Crystal; Symmetry; Case; Theory; Remark; Result
monoclinic PS; C2/c; at 1 GPa; HSE06+D3; without LO-TO splitting; highest Γ-point phonon frequency 493 1/cm
BeAu2I3Br; Cm; -; DFT-HSE06; -; computed minimum direct energy gap 2.249 eV
rhombohedral NiCo2Ge2; R3m; +0.8% uniaxial strain along [11-20]; r2SCAN+SOC; -; electronic DOS in a window of about ±0.2 eV centered on the Fermi energy 0.494 states/eV per atom
trigonal Sr2NH; P-3m1; -; evGW0@PBEsol; -; computed minimum direct energy gap 2.716 eV